Calculated properties

Crystal, Theory, Remark, Result
single Fe adatom on clean NiAl(110), transition-state theory on rev-vdW-DF2 with r2SCAN+rVV10's prefactor, the same calculation in r2SCAN+rVV10 missed its lab check on barriers, rate per path of hopping in the easiest direction (25 °C) 29000 s⁻¹; rate per path of hopping in the easiest direction (100 °C) 1.2e+06 s⁻¹; rate per path of hopping in the easiest direction (250 °C) 8.8e+07 s⁻¹; rate per path of hopping in the easiest direction (400 °C) 9.4e+08 s⁻¹
single F adatom on clean InAs(110), transition-state theory on rev-vdW-DF2, "the same calculation in r2SCAN+rVV10 missed its lab check on barriers; the prefactor is assumed, and may be tenfold off", rate per path of hopping in the easiest direction (25 °C) 1.3e+09 s⁻¹; rate per path of hopping in the easiest direction (100 °C) 9.1e+09 s⁻¹; rate per path of hopping in the easiest direction (250 °C) 8.9e+10 s⁻¹; rate per path of hopping in the easiest direction (400 °C) 3.3e+11 s⁻¹
single In atom adsorbed on the H-passivated Ge(100)-2×1 surface with one H per dimer atom, transition-state theory on PBEsol with r2SCAN+rVV10's prefactor, "the same calculation in r2SCAN+rVV10 missed its lab check on barriers; only a scale, as the barrier is under 3 kT", rate per path of hopping in the easiest direction (400 °C) 5.2e+10 s⁻¹
adsorbed Au monomer on ML 1T-HfSe2, transition-state theory on rev-vdW-DF2 with r2SCAN+rVV10's prefactor, "the same calculation in r2SCAN+rVV10 missed its lab check on barriers; only a scale, as the barrier is under 3 kT", rate per path of hopping in the easiest direction (400 °C) 1.6e+11 s⁻¹
a single Pb adatom on Mo(110), transition-state theory on RPBE with r2SCAN+rVV10's prefactor, the same calculation in r2SCAN+rVV10 missed its lab check on barriers, rate per path of hopping in the easiest direction (25 °C) 6.1e+07 s⁻¹; rate per path of hopping in the easiest direction (100 °C) 4.5e+08 s⁻¹; rate per path of hopping in the easiest direction (250 °C) 4.4e+09 s⁻¹; rate per path of hopping in the easiest direction (400 °C) 1.5e+10 s⁻¹
individual Zr atom on the (0001) surface of Ru, transition-state theory on r2SCAN+rVV10, this method missed its lab check on barriers; the program warned about an electronic state, rate per path of hopping in the easiest direction (25 °C) 460000 s⁻¹; rate per path of hopping in the easiest direction (100 °C) 1e+07 s⁻¹; rate per path of hopping in the easiest direction (250 °C) 3.6e+08 s⁻¹; rate per path of hopping in the easiest direction (400 °C) 2.6e+09 s⁻¹
a single Au adatom on Rh(111) under 3% of biaxial compression, transition-state theory on r2SCAN+rVV10 with PBEsol's prefactor, "not checked against measurements; the slab's magnetism may be an artefact; only a scale, as the barrier is under 3 kT", rate per path of hopping in the easiest direction (250 °C) 8.2e+10 s⁻¹; rate per path of hopping in the easiest direction (400 °C) 1.5e+11 s⁻¹
isolated Al adatom on graphene under 1.5% biaxial tensile strain, transition-state theory on rev-vdW-DF2 with r2SCAN+rVV10's prefactor, "the same calculation in r2SCAN+rVV10 missed its lab check on barriers; only a scale, as the barrier is under 3 kT", rate per path of hopping in the easiest direction (100 °C) 1.1e+11 s⁻¹; rate per path of hopping in the easiest direction (250 °C) 2.6e+11 s⁻¹; rate per path of hopping in the easiest direction (400 °C) 4.2e+11 s⁻¹